formula, symmetry, case, theory, remark, result
Pd₂Au₆Al, No. 12, -, PBEsol, -, lattice parameter a 14.25 angstrom; b-axis lattice constant 2.910 angstrom; lattice parameter c 7.082 angstrom; ρ 16.29 g/cm3; mean nearest-neighbour distance 2.682 angstrom; β angle of the conventional unit cell 99.16 deg
zinc-blende BePo, -, "neutral native Po interstitial, supercell of 32 atoms", r2SCAN, -, net spin magnetic moment per cell 2 μ_B; largest local spin magnetic moment μ_spin 0.423 μ_B
NaCl-type InP, -, "Zr substitutional on In, sublattice concentration 1/16", SCAN+rVV10, -, DOS near EF (about ±0.4 eV) 0.410 states/eV per atom
In₂AlN₃, No. 164, "(11-20)-oriented surface, slab thickness = 6.3 Å", r2SCAN, -, mean nearest-neighbour distance 2.037 angstrom; vertical distance between the film's topmost and bottommost nuclei 4.980 angstrom; min. internuclear distance 1.851 angstrom
PbCdBr₂I₂, No. 12, "free-standing 2D crystal, layer number N = 1", LDA, doubtful: it includes the strain energy of another functional's geometry, heat of formation -0.97 eV atom⁻¹
Pd3S2, R32, "(10-11) surface, 17.5 Å film", r2SCAN+SOC, doubtful: it includes the strain energy of another functional's geometry, specific surface energy 0.61 J/m²
Pt2NiZn, I4/mmm, -, r2SCAN, -, atomic volume 13.7 Å^3/atom
CuPN2, I-42d, "In substituting for Cu, 1 in 8", r2SCAN, -, lattice parameter a 4.587 angstrom; lattice parameter c 7.621 angstrom; average distance from the dopant site to its 4 nearest neighbors 2.357 angstrom; relative change in mean atomic volume 5.054 %
MgCrAlO₄ spinel, No. 74, -, optB88-vdW, doubtful: it includes the strain energy of another functional's geometry, heat of formation -2.71 eV atom⁻¹
ZrS, No. 129, "La substitutional on Zr, sublattice concentration 1/16", r2SCAN, -, lattice parameter a 3.649 angstrom; lattice parameter c 5.535 angstrom; average distance from the dopant site to its 6 nearest neighbors 2.788 angstrom; relative change in mean atomic volume 2.455 %
V₄C₂Si, No. 63, "Ge substitutional on Si, sublattice concentration 1/6", r2SCAN, -, lattice parameter a 3.041 angstrom; b-axis lattice constant 9.755 angstrom; lattice parameter c 10.29 angstrom; average distance from the dopant site to its 6 nearest neighbors 2.467 angstrom; relative change in mean atomic volume 0.465 %
MgCoGe, No. 129, "(100)-oriented surface, slab thickness = 17.3 Å", HSE06, doubtful: it includes the strain energy of another functional's geometry, specific surface energy 1.63 J/m²
Hf4Zr2CN5, C2/m, "(010) surface, 14.5 Å film", r2SCAN, -, WF 3.04 eV
PbTi₃O₇, No. 11, "Sb substitutional on Ti (site 3 of 3), sublattice concentration 1/12", r2SCAN+rVV10, -, net spin magnetic moment per cell 1 μ_B; largest local spin magnetic moment μ_spin 0.127 μ_B
ordered WS₁.₅Se₀.₅, No. 11, "free-standing 2D crystal, 2L", HSEsol, -, ionization energy 5.40 eV
CsSrSbBr₆, No. 149, "(11-20)-oriented surface, slab thickness = 15.2 Å", r2SCAN, "doubtful: the cells may differ in a second way, such as a distortion that only some of them made, so their differences needn't come from the stated change", ionization energy 6.54 eV